First-principles data

Compound  Symmetry  Case  Method  Result
TiTaAgC  R3m  -  DFT (PBEsol)  frequency of the lowest Γ-point optical mode (negative values denote imaginary frequencies) 84.88 1/cm
monoclinic BiSb₃S₄Te₂  Cm, monoclinic  -1% [010] uniaxial strain  rVV10  calculated band gap 0.56 eV
tetragonal Mn₂Ge  I4/mmm, tetragonal  -  PET-OMat-S (machine-learned potential)  volume 13.5 Å³/atom
monoclinic HfZnIn₂N₄  Pm, monoclinic  -  DFT (r2SCAN)  mean Hf-site bond distance (CN = 4) 2.067 Å